According to DFT (r2SCAN), Zr3CuAu5 (space group I4mm) (remark: the magnetic order is undecided) has a largest atomic magnetic moment of 0.21 μ_B, a magnetization of 0.03 T, a magnitude of the spin polarization at the Fermi level of 14 % and an energy gain of the FM state over the most stable alternative spin configuration of -2 meV per magnetic atom.

According to r2SCAN+U, Hg4Fe2In3Cr3O16 (space group R-3m) has a largest atomic magnetic moment of 4.02 μ_B, a magnetization of 0.00 T and an energy gain of the FM state over the most stable alternative spin configuration of -19 meV per magnetic atom.

At the r2SCAN+U level, Sr6PbFe4O10Br4Cl2 (space group P-4m2) shows a largest atomic magnetic moment of 3.78 μ_B, a magnetization of 0.00 T and an energy gain of the FM state over the most stable alternative spin configuration of -296 meV per magnetic atom.

At the r2SCAN+U level, MnF2 (space group Pca21) shows a largest atomic magnetic moment of 4.25 μ_B, a magnetization of 0.00 T and an energy gain of the FM state over the most stable alternative spin configuration of -11 meV per magnetic atom. Measurements on MnF2 (rutile, P42/mnm) find an ordered moment of 5 μB (for Mn).

At the r2SCAN+U level, Nd7Mn9O28 (space group Pm) (remark: 4f moments left out) shows a largest atomic magnetic moment of 3.27 μ_B, a magnetization of 0.64 T and an energy gain of the FM state over the most stable alternative spin configuration of 4 meV per magnetic atom.

According to hybrid DFT (HSE06), PbCm2S4 (space group I-42d) has a largest atomic magnetic moment of 6.76 μ_B, a magnetization of 0.00 T and an energy gain of the FM state over the most stable alternative spin configuration of -6 meV per magnetic atom.

According to DFT (r2SCAN), Li3Ni7TiO11 (space group Cm) (remark: the magnetic order is undecided) has a largest atomic magnetic moment of 1.60 μ_B, a magnetization of 0.06 T, a magnitude of the spin polarization at the Fermi level of 97 % and an energy gain of the FM state over the most stable alternative spin configuration of -83 meV per magnetic atom.

According to DFT (r2SCAN), V2Fe6Co (space group I4/mmm) has a largest atomic magnetic moment of 2.97 μ_B, a magnetization of 1.48 T and a magnitude of the spin polarization at the Fermi level of 6 %.

At the r2SCAN+U level, CaTi2O4 (space group Cmcm) shows a largest atomic magnetic moment of 0.64 μ_B, a magnetization of 0.00 T and an energy gain of the FM state over the most stable alternative spin configuration of -112 meV per magnetic atom.

At the hybrid DFT (HSE06) level, MgBeMn2Ga4Mo3O16 (space group P3m1) shows a largest atomic magnetic moment of 4.15 μ_B, a magnetization of 0.00 T and an energy gain of the FM state over the most stable alternative spin configuration of -9 meV per magnetic atom.

At the r2SCAN+U level, MgFeScO4 (space group R3m) shows a largest atomic magnetic moment of 3.81 μ_B, a magnetization of 0.00 T and an energy gain of the FM state over the most stable alternative spin configuration of -209 meV per magnetic atom.

According to r2SCAN+U, BeCrB3O7 (space group R3m) has a largest atomic magnetic moment of 2.36 μ_B, a magnetization of 0.00 T and an energy gain of the FM state over the most stable alternative spin configuration of -8 meV per magnetic atom.

At the DFT (r2SCAN) level, SrLaFeMoO6 (space group P2_1) shows a largest atomic magnetic moment of 3.67 μ_B, a magnetization of 0.28 T, a magnitude of the spin polarization at the Fermi level of 100 % and an energy gain of the FM state over the most stable alternative spin configuration of 8 meV per magnetic atom.

According to DFT (r2SCAN), BaNd2MnSeS4 (space group I4/mcm) (remark: 4f moments left out) has a largest atomic magnetic moment of 4.01 μ_B, a magnetization of 0.00 T and an energy gain of the FM state over the most stable alternative spin configuration of -29 meV per magnetic atom.

At the DFT (r2SCAN) level, Zr3Al2 (space group P4_2/mnm) (remark: the magnetic order is undecided) shows a largest atomic magnetic moment of 0.09 μ_B, a magnetization of 0.03 T, a magnitude of the spin polarization at the Fermi level of 8 % and an energy gain of the FM state over the most stable alternative spin configuration of 1 meV per magnetic atom.

At the DFT (r2SCAN) level, CaCoGe (space group P4/nmm) shows a largest atomic magnetic moment of 1.30 μ_B, a magnetization of 0.00 T, a magnitude of the spin polarization at the Fermi level of 0.00 % and an energy gain of the FM state over the most stable alternative spin configuration of -52 meV per magnetic atom.

At the r2SCAN+U level, Cu3In2CrO6 (space group P6_3/mcm) shows a largest atomic magnetic moment of 2.49 μ_B, a magnetization of 0.00 T and an energy gain of the FM state over the most stable alternative spin configuration of -3 meV per magnetic atom.

According to hybrid DFT (HSE06), Cu3BSe4 (space group I-42m) has a largest atomic magnetic moment of 0.10 μ_B and a magnetization of 0.03 T.

At the r2SCANh level, SrBe4TcO7 (space group P63mc) shows a largest atomic magnetic moment of 1.77 μ_B, a magnetization of 0.00 T and an energy gain of the FM state over the most stable alternative spin configuration of -17 meV per magnetic atom.

At the r2SCAN+U level, Cs4FeRuO6 (space group Amm2) (remark: the magnetic order is undecided) shows a largest atomic magnetic moment of 3.71 μ_B, a magnetization of 0.19 T, a magnitude of the spin polarization at the Fermi level of 100 % and an energy gain of the FM state over the most stable alternative spin configuration of -13 meV per magnetic atom.

According to revTPSS, MoFe5Al2 (space group R-3m) (remark: the magnetic order is undecided) has a largest atomic magnetic moment of 2.64 μ_B, a magnetization of 0.50 T, a magnitude of the spin polarization at the Fermi level of 87 % and an energy gain of the FM state over the most stable alternative spin configuration of 3 meV per magnetic atom.

According to r2SCAN+U, Li4Fe2Cr3V3O16 (space group Cm) has a largest atomic magnetic moment of 3.92 μ_B, a magnetization of 0.04 T and an energy gain of the FM state over the most stable alternative spin configuration of -40 meV per magnetic atom.

At the DFT (r2SCAN) level, WCo6Ga (space group Fm-3m) shows a largest atomic magnetic moment of 1.48 μ_B, a magnetization of 0.00 T, a magnitude of the spin polarization at the Fermi level of 0.00 % and an energy gain of the FM state over the most stable alternative spin configuration of -19 meV per magnetic atom.

At the DFT (r2SCAN) level, MnGe2O6 (space group P42/mnm) shows a largest atomic magnetic moment of 2.48 μ_B, a magnetization of 0.00 T and an energy gain of the FM state over the most stable alternative spin configuration of -1 meV per magnetic atom.